the gas-phase silylation Ir(C2H4)2Cp + SiH4 → Ir(C2H4)2(SiH3) + CpH was studied in ωB97M-V//ωB97X-D3(BJ), where its Eckart tunneling factor at the highest transition state (100 °C) equals 1, its Eckart tunneling factor at the highest transition state (200 °C) equals 1, its Eckart tunneling factor at the highest transition state (300 °C) equals 1 and its Eckart tunneling factor at the highest transition state (400 °C) equals 1.